BaHg (space group Pm-3m, no. 221), neutral point defect V<sub>Hg</sub>, barium-rich, 32 atoms/cell by vdW-DF2 (remark: doubtful: it includes the strain energy of another functional's geometry) → formation enthalpy 0.69 eV
Na<sub>2</sub>TaNbO<sub>6</sub> (space group R-3, no. 148), neutral point defect V<sub>Nb</sub>, 40-atom supercell, referenced to the pure elements by GGA-PBEsol → formation enthalpy 17.87 eV
LaAlO3 (space group Imma), neutral O vacancy (site 1 of 2), 40-atom cell, from the pure elements by SevenNet-0 (machine-learned potential) → formation enthalpy 7.12 eV
PdAu<sub>3</sub> (space group I4/mmm, no. 139), neutral point defect O<sub>i</sub>, gold-rich, 32 atoms/cell by SevenNet-l3i5 (machine-learned potential) → formation enthalpy 1.24 eV